Computed values

Compound & Space group & Case & Theory & Volume per atom [A^3/atom] \\
\hline
monoclinic PbSe3SnZn & P21/m & - & SOGGA & 26.4 \\
Ba3ScCa2O9 & P-3m1 & - & CHGNet 0.3.0 (machine-learned potential) & 16.8 \\
monoclinic Pb6STe5 & C2/m & (010) biaxial strain, ε = -1% & GFN1-xTB (tight binding) & 28.3 \\
monoclinic CdMg2O4Zn & C2/m & - & vdW-DF2 & 11.3 \\
monoclinic O7SrTi3 & P21/m & uniaxial strain ∥ [100]: +1% & MACE-MPA-0 (machine-learned potential) & 12.7 \\
orthorhombic AsCoIrLaP & C222 & - & r2SCAN & 17.8 \\
tetragonal CoIn5Y & P4/mmm & uniaxial strain ∥ [001]: +1.6% & r2SCAN & 22.2 \\
trigonal Mo2Se4Te2W & P3m1 & - & HSE06+D3 & 22.2 \\